First-principles data

Q: What does PET-MAD-S 1.6+D3(BJ) (machine-learned potential) give for rhombohedral Sc$_2$S$_3$ in No. 167?
A: The volume is 21.0 Å³ per atom.

Task: estimate the rMS-RPBEl result for the neutral Bi vacancy (V$_\text{Bi}$) in tetragonal BiSO in No. 139 (30 atoms/cell) (remark: doubtful).
Answer: theoretical widest gap near the Fermi level 0.902 eV

Q: What does PET-OMAD-S (machine-learned potential) give for a Zn substitutional on Mg (Zn$_\text{Mg}$) (next to 1 Ca and 11 Mg) in tetragonal CaMg$_8$ in No. 139 (on 1 of 24 sublattice sites)?
A: The substitution energy is 0.01 eV.

Q: What does mTASK give for a monoclinic Sc$_6$O$_5$(010) slab in No. 12 (9.4 Å slab)?
A: The work function is 2.23 eV.

Q: What does HSE06 hybrid DFT give for orthorhombic In$_2$Ga$_2$NAs$_3$ in No. 25?
A: The density of states within about 0.4 eV of the Fermi level is 0.028 states/eV per atom.

Task: estimate the optB88-vdW result for trigonal Hf$_3$ZrS$_7$Te in No. 156 (remark: doubtful).
Answer: density of states within about 0.4 eV of the Fermi level 0.172 states/eV per atom

Task: estimate the DFT (PBEsol) result for the neutral Se vacancy (V$_\text{Se}$) in rhombohedral CsCrSe$_2$ in No. 166 (52 atoms/cell).
Answer: net spin moment of the cell 41 μB and largest spin moment on one atom 3.283 μB

Task: estimate the r2SCAN+D3(BJ)-ATM result for a Ge substitutional on As (Ge$_\text{As}$) (4-fold site) in orthorhombic Ba$_3$PAs in No. 65 (on 1 of 6 sublattice sites).
Answer: substitution energy 1.95 eV